crystal	space group	system	theory	remark	result
Sc4P3S	Cmmm	+1.6% biaxial strain in the (100) plane, other dimensions held	DFT-r2SCAN	-	mean nearest-neighbour (NN) spacing 2.658 angstrom; shortest bond length from Sc to its first coordination sphere 2.638 angstrom; maximum first-shell Sc–neighbour separation r_max 2.716 angstrom
ordered W0.75Mo0.25O3	I4mm	-	DFT-r2SCAN	doubtful: two programs disagree under PBEsol	mean nearest-neighbour (NN) spacing 1.820 angstrom
α-YDS	-	+1% uniaxial strain along [001], other dimensions held	DFT-r2SCAN	-	mean nearest-neighbour (NN) spacing 1.735 angstrom; shortest bond length from Y to its first coordination sphere 2.196 angstrom; maximum first-shell Y–neighbour separation r_max 2.838 angstrom
CrTi2N3	I4/mmm	-2.25% biaxial strain in the (001) plane, other dimensions held	DFT-PBEsol	-	mean nearest-neighbour (NN) spacing 2.012 angstrom; shortest bond length from Ti to its first coordination sphere 1.981 angstrom; maximum first-shell Ti–neighbour separation r_max 2.169 angstrom